Calculated properties

HSE06 predicts that Sn$_\text{Hf}$ in HfSiO$_4$ (hafnium orthosilicate) [#141] (spin magnetic moments of 1 and 0 μB in charge states +1 and 0, respectively) (remark: such values missed their lab check) has an accepting-mode phonon energy ħΩ for charge state +1, along the +1/0 configuration coordinate of 28 meV, a Franck–Condon shift d$_{FC}$ in charge state 0, from the geometry of charge state +1 of 1.62 eV, a Huang–Rhys factor for lattice relaxation after the charge-state change +1 → 0, evaluated in charge state 0 of 43, an accepting-mode phonon energy ħΩ for charge state 0, along the +1/0 configuration coordinate of 33 meV and a FWHM at 0 K of the luminescence from electron capture by a centre of charge +1 of 0.64 eV. r2SCAN+rVV10//rev-vdW-DF2 predicts that the reaction Ru(C6H6)(chd)* + O* → Ru(C6H6)* + cyclo[CH(O)CH2CH2CHCHCH]* on Ru(10-11) (chd: 1,3-cyclohexadiene) (remark: this method puts whole depositions too far uphill; an adsorbate's ring lies on the surface, and has nearly left its metal) has a reaction energy E$_{rxn}$, non-interacting separate adsorbates of -2.32 eV. ωB97M-V//ωB97X-D3(BJ) predicts that the gas-phase dissociative ionization e⁻ + YCl2(NEt2) → YCl(NEt2)⁺ (rearranged) + Cl + 2 e⁻ (remark: not checked against measurements) has a thermochemical threshold at 0 K of 10.89 eV. transition-state theory on ωB97M-V//r2SCAN+rVV10 gives the ligand transfer F* + BI3 → I* + BFI2, which hands I to a top Zn atom (originally bonded to 4 F and 1 O) on fluorinated wurtzite ZnO(10-10), with 11.9 F per nm² (1.34 nm² cell) (remark: r2SCAN+rVV10 missed its lab check on barriers; a higher saddle may lie on the way; the products lie above the transition state; the surface is metastable, as it has a lower form) a log10 k (k in s⁻¹) at 150 °C, starting from the adsorbed state of 11.4, a log10 k (k in s⁻¹) at 250 °C, starting from the adsorbed state of 11.7 and a log10 k (k in s⁻¹) at 350 °C, starting from the adsorbed state of 11.9. DD-PBE0 on HSE06 geometries gives a nearest-neighbor As$_\text{Ge}$–Va$_\text{Ge}$ pair in rutile germanium oxide [#136] (charge -2, spin 1/2, about C1 symmetry, nucleus: O with 2 Ge at 1.77 Å, 2.78 Å from the atom with the most spin) a ¹⁷O isotropic hyperfine coupling constant of -5.69 MHz, an anisotropic part b of the ¹⁷O hyperfine interaction (A∥ = a$_{iso}$ + 2b) of -2.69 MHz and a net unpaired spin inside the atomic Voronoi polyhedron of 0.014 electrons. r2SCAN+rVV10 gives isolated Na atom on free-standing monolayer 1H-MoS$_2$ stretched biaxially by 6%, with two closest-spaced S vacancies on opposite faces (remark: this method missed its lab check; the highest hop lies on one face, not in the crossing) an energy at the top of the pass-through barrier, relative to the atom far from the sheet of -1.88 eV, an energy relative to bulk Na at the transition state for passing through of -0.74 eV and an energy change from an adatom on the pristine sheet to the transition state for crossing the sheet of 0.54 eV. r2SCAN gives Sr/Zr co-doped zinc-blende AlN (12.5% Sr and 12.5% Zr, as fractions of cation sites) (relaxed lattice parameters and positions (zero stress), one Al$_{36}$Sr$_6$Zr$_6$N$_{48}$ SQS, no configurational averaging) (remark: not checked against measurements) a cell parameter a of 4.588 Å. r2SCAN predicts that a Ga atom (bonded to 5 O; 1.63 Å from the defect) at an O vacancy (charge +2; the missing O was bonded to 3 Ga; nearest metals Ga at 1.6 Å, Ga at 2.1 Å, Ga at 2.7 Å, Ga at 2.7 Å and In at 3.2 Å) in amorphous InGaZnO$_4$ cooled from the melt at 3 K/ps (remark: such values missed their lab check; a learned potential made the glass; includes a lasting rearrangement of the glass) has a ⁷¹Ga C_Q of -10.6 MHz and a η$_Q$ of 0.61. r2SCAN+rVV10 gives the band of the bend of OH bonded to two Al (the 4th highest in wavenumber of 4 such; one mode per cell) at the reacting site after the step O-H* + Si(nPr)Cl3 → O-Si(nPr)Cl2* + HCl on hydroxylated α-Al$_2$O$_3$(0001) slab bearing 15.3 bridging OH per square nanometer of surface (slab model with a cell area of 1.4 nm²) (remark: not checked against measurements; the product may have lower forms; less sure, as it couples to atoms that were held) an infrared band strength per cell for out-of-plane polarisation of 32 km/mol. PBEsol gives H diffusion along the coincidence interface of Rh(111) with β-Si3N4(0001) (matched at 25:3 surface cells, rotated by 30°, Si3N4 strained by 2% and 2%) (remark: the same calculation in r2SCAN missed its lab check; an idealized interface) an interstitial H migration energy along [$\bar{1}$01] of 0.67 eV and an interstitial H migration energy along [1$\bar{2}$1] of 0.67 eV. PBEsol on HSE06 geometries predicts that W on Hf's site next to a vacancy of O in monoclinic HfO2 [P21/c] (charge 0, spin 1, on the O site with 4 Hf at a mean 2.20 Å, about C1 symmetry, nucleus: Hf with 6 O at 2.01 to 2.27 Å, 3.32 Å from the atom with the most spin) (remark: hardly checked against measurements for such a metal; the isotropic part lacks core polarization) has a ¹⁷⁷Hf isotropic hyperfine parameter a$_{iso}$ of -7.09 MHz and an axial part (A∥ − A$_{iso}$)/2 of the ¹⁷⁷Hf hyperfine tensor of -0.65 MHz. r2SCAN ΔSCF on HSE06 geometries predicts that an added B atom (bonded to 1 O at 1.33 Å and 2 Si at 2.04 to 2.05 Å; 1.1 Å into the Si from the interface) at a Si dangling bond (backed by two Si and one O) with B in place of the Si (charge 0; 1.1 Å into the Si from the interface) in a stack of HfO$_2$-covered Si(001) (remark: atoms' shifts narrowly missed their lab check; one small model of the interface) has a B 1s peak position in binding energy (zero at the Si VBM, one-point experimental calibration) of 189.55 eV. RPBE//r2SCAN+rVV10 gives the removal of one surface atom as SiBr4(g) on β-phase Si$_3$N$_4$(0001) with 6.0 nm⁻² OH and 6.0 nm⁻² NH, with 6.0 nm⁻² OH exchanged for Br (in-plane supercell area: 1.50 nm2) (remark: not checked against measurements; an upper bound; the starting surface has a lower form) a ΔE$_{rem}$ (minimum over sites found, any ligands supplied by the surface) of 5.08 eV. LAK on r2SCAN geometries gives an O atom (bonded to 1 In, 2 Ga and 1 Zn; 2.86 Å from the defect) at interstitial H (charge -1; as a hydroxyl; nearest metals Zn at 2.6 Å, Ga at 2.7 Å, In at 2.7 Å, In at 2.7 Å and Zn at 3.1 Å) in amorphous mixed oxide of indium, gallium and zinc in the atomic proportions 2:1:1 (remark: such values missed their lab check; a learned potential made the glass; it may ionize in a larger cell; metals trap two of the electrons, and in HSE06 such forms are almost never as stable as charge +1) a NQCC C_Q for ¹⁷O of -1.40 MHz. r2SCAN+rVV10 predicts that F adsorbed on clean Si(111)-2×2 (adatom and rest-atom structure), 15.6 atoms/nm² (in-plane supercell area: 1.53 nm2) (remark: a rebuilt layer, which a real surface needn't reach) has a q_Si from Bader analysis before modification, averaged over surface Si that will bond to 3 added F of 0.13 e, a starting mean length of the surviving Si–Si back bonds at surface Si to which 3 added F will be bonded of 2.470 Å and a mean d(Si–Si) of intact back bonds, post-modification, surface Si with 3 added F of 2.330 Å. r2SCAN+rVV10 gives the etch step (*CH2)SiF2(CH3) + HF(g) + H2O(g) → *CH3 + H2O(g) + SiF3(CH3)(g) (HF breaking the last Si-C back bond, with H2O as the proton's relay) on hydroxylated α-cristobalite SiO$_2$(101) with 4.9 single silanols per nm² (in-plane supercell area: 1.63 nm2) (remark: this method missed its lab check on barriers) an activation barrier relative to the adsorbed state of 1.87 eV, an E$_{TS}$ − E$_{separated}$ reactants of 0.55 eV and a transition-state energy relative to the adsorbed products of 2.81 eV. a mean-field microkinetic model on rev-vdW-DF2 (worse than guessing on published processes) predicts that thermal atomic layer deposition of CoSi$_2$ from CoH(PF$_3$)$_4$ followed by SiH$_3$Cl on the Si-terminated CoSi$_2$(111) surface (doses: 10 Pa for 2 s then 100 Pa for 10 s, with 5 s purges) (remark: this model missed its lab check; growth from the precursor alone may be false; some by-products' volatility is assumed; no growth of CoSi2; that may be false, as this functional puts deposition too far uphill) has a net growth per cycle of cobalt at a deposition temperature of 100 °C of 0.00 atoms/nm², a net growth per cycle of silicon at a deposition temperature of 100 °C of 0.00 atoms/nm², a net growth per cycle of cobalt at a deposition temperature of 200 °C of 0.00 atoms/nm², a net growth per cycle of silicon at a deposition temperature of 200 °C of 0.00 atoms/nm², a net growth per cycle of cobalt at a deposition temperature of 300 °C of 0.022 atoms/nm² and a net growth per cycle of silicon at a deposition temperature of 300 °C of 0.044 atoms/nm². HSE06 gives arsenic-substituted Al$_{0.67}$Sc$_{0.33}$N in the wurtzite structure at an anion-site concentration of 8.33% (relaxed lattice parameters and positions (zero stress), one Al$_{32}$Sc$_{16}$N$_{44}$As$_4$ SQS, no configurational averaging) (remark: the same calculation in r2SCAN+rVV10 missed its lab check) an ε∞ (E ⊥ c) of 5.29 and a high-frequency dielectric constant parallel to the c axis of 5.70. HSE06 gives Cl$_\text{P}$ in cubic gallium(III) phosphide (spin magnetic moments of 0 and 1 μB in charge states +2 and +1, respectively) (remark: one charge is never the lowest (negative U); such barriers missed their lab check, and real ones can be far lower) a classical activation energy for electron capture at charge +2, from the CC diagram of 2.14 eV and a Marcus activation energy for electron capture by the defect in charge state +2 of 1.43 eV. harmonic transition-state theory on r2SCAN+rVV10//rev-vdW-DF2 predicts that the dissociation of adsorbed CH$_2$CO into adsorbed CH$_2$C and O on Ni/Si-terminated NiSi(010) (b < a < c setting) (remark: the same calculation in rev-vdW-DF2 missed its lab check on barriers) has a log10 of the forward rate coefficient in s⁻¹ at 200 °C of -3.7, a log10 of the forward rate coefficient in s⁻¹ at 300 °C of -0.7, a log10 of the forward rate coefficient in s⁻¹ at 400 °C of 1.3, a log₁₀(k_−1/s⁻¹), reverse step, per site with θ = 1 for each reacting adsorbate, T = 300 °C of -8.8 and a log10 of the probability of reaction per surface impingement from the gas at 300 °C of 0.0. B2GP-PLYP-D3(BJ)//ωB97X-D3(BJ) gives the gas-phase dissociative electron attachment e⁻ + MoCl5(NiPr2) → MoCl5 + NiPr2⁻ (remark: not checked against measurements) a thermochemical threshold at 0 K of 0.44 eV. HSE06 predicts that Ir$_\text{C}$ in Si$_2$CN$_4$ (silicon carbodiimide nitride) [#41] has an Ir–N nearest-neighbour bond length for charge +1 of 1.69 Å, an Ir off-site displacement, q = +1 of 0.88 Å, an Ir–N nearest-neighbour bond length for charge 0 of 1.70 Å, an Ir off-site displacement, q = 0 of 1.18 Å, an Ir–N nearest-neighbour bond length for charge -1 of 1.66 Å and an Ir off-site displacement, q = -1 of 0.61 Å. ωB97M-V/SMD//B3LYP-D4 gives Ge-H bond cleavage in Ge(GeH$_3$)(SiH$_3$)$_2$-H (a cluster model of SiGe) by F⁻ in aqueous solution (direct reaction in 1 M etchant without forming an adduct, 3 extra explicit solvent waters) (remark: this method missed its lab check) a G$_{rel}$ of the reactant complex (RC) at 25 °C, with the infinitely separated reactants set to zero of 35.1 kJ mol⁻¹, a transition-state Gibbs energy with respect to the separated reactants at 25 °C (Ge-F bond forming, Ge-H bond breaking, hydrogen transfer) of 181.4 kJ mol⁻¹ and a free energy of the product complex with respect to the isolated reactants at 25 °C of 53.8 kJ mol⁻¹. DD-PBE0 gives hydrogen interstitial (H_i) in amorphous In-Mg oxide with In:Mg = 5:1 (145-atom model no. 6) (remark: a learned potential made the glass; the activation energy is too high, to judge by measurements on In-Ga-Zn oxides) a percolation threshold energy for long-range hopping above the most stable site, charge state +1 of 1.53 eV. PBE0-D3(BJ)//ωB97X-D3(BJ) predicts that the gas-phase ion-pair formation e⁻ + SbCl2(OSiMe3) → SbCl(OSiMe3)⁺ + Cl⁻ + e⁻ (remark: not checked against measurements) has a thermochemical threshold at 0 K of 7.42 eV. HSE06 on r2SCAN geometries gives one impact of a neutral 5 eV H atom on bare Si$_{0.5}$Ge$_{0.5}$(100)-p(2×2) with asymmetric dimers (0 K slab, normal-incidence trajectory whose line lies 0.80 Å from one Ge at the top and 1.81 Å from another Ge 1.5 Å under the top, taken at the projectile's force maximum) (remark: not checked against measurements; one trajectory, not a mean) a potential energy U, with U = 0 for the slab at rest and the projectile infinitely far away of 2.58 eV. r2SCAN+rVV10 predicts that (0001)-oriented wurtzite-type ZnO between W-terminated WN(0001) electrodes at zero bias (8 cation planes thick, NiAs-type WN strained to fit the film, single domain) (remark: not checked against measurements; an interface reacted; carriers spilled into the film in r2SCAN+rVV10, so barriers and fields reflect a pinned band edge, not the interface) has a zero-field out-of-plane polarisation of the structure at the film centre, referenced to the layered hexagonal structure of 80.7 μC/cm² and an electric displacement field at the center of the film of 77.2 μC/cm². r2SCAN predicts that vacancy-assisted vanadium migration in NbSi$_2$ (niobium disilicide) [#180] (substitutional on the Nb site, paired with V_Nb) (remark: not checked against measurements) has a solute–vacancy binding energy (positive = attractive) of 0.10 eV. harmonic transition-state theory on rev-vdW-DF2 gives the reaction AlH$_3$(N(CH$_3$)$_3$)* → AlH$_2$(N(CH$_3$)$_3$)* + H* on a molybdenum (110) surface precovered with 10.7 F nm⁻² (periodic surface cell of 1.12 square nanometres) (remark: this method missed its lab check on clean surfaces' barriers; the layer has a lower arrangement that the search missed; the layer rearranges into a higher form than its reference, and a lower one may exist; may be too fast, as any rise to the separated fragments isn't counted) a log10 of the reactive sticking probability at 300 °C, assuming no blocking by the layer of 0.0. HSE06 on r2SCAN geometries predicts that an O atom (bonded to 2 In and 1 Ga; to 3 In and 1 Ga without the defect; 2.76 Å from the defect) at an O vacancy (charge +2; the missing O was bonded to 2 In and 1 Ga; nearest metals Ga at 2.0 Å, In at 2.5 Å, In at 3.0 Å, In at 3.2 Å and Ga at 3.4 Å) in a-InGaO (In:Ga = 3:1) (remark: such values missed their lab check; a learned potential made the glass; includes a lasting rearrangement of the glass; the sign means little, as η is near 1) has a NQCC C_Q for ¹⁷O of 5.32 MHz. r2SCAN on HSE06 geometries gives B on C's site next to Si on C's site in 4H-SiC [P63mc] (4H polytype, charge 0, spin 1/2, on the quasi-cubic site of C and the quasi-cubic site of C, about C1 symmetry, nucleus: C with 4 Si at 1.88 to 1.90 Å, 6.15 Å from the atom with the most spin) (remark: in a test radical the isotropic part was over 25% off the all-electron value) an A$_{iso}$(¹³C) of 17.0 MHz and a b(¹³C) (where A∥ = a + 2b) of 4.39 MHz. harmonic transition-state theory on r2SCAN+rVV10//rev-vdW-DF2 predicts that CF$_3$CHCHC(CF$_3$)O* → CF$_3$CCHC(CF$_3$)O* + H* on Al/Cu-terminated θ-CuAl$_2$(101) (remark: the same calculation in rev-vdW-DF2 missed its lab check on barriers) has a log₁₀(k_−1/s⁻¹), reverse step, per site with θ = 1 for each reacting adsorbate, T = 300 °C of 2.7 and a log10 of the probability of reaction per surface impingement from the gas at 300 °C of 0.0.